PbSn3F12 in No. 123 by Hartree-Fock (remark: doubtful: it includes the strain energy of another functional's geometry) -> mixing energy relative to SnF3 and PbF3 in the Fm-3m structure -30.49 meV/atom
Pb3SnF12 in No. 123 by Hartree-Fock (remark: doubtful: it includes the strain energy of another functional's geometry) -> mixing energy relative to SnF3 and PbF3 in the Fm-3m structure -153.9 meV/atom